Simulation summary

Mo2SSe2Te (P3m1), ε_biax = -0.8% in the (0001) plane by MACE-MPA-0+D3(BJ) (machine-learned potential) → volume per atom 20.3 Å³/atom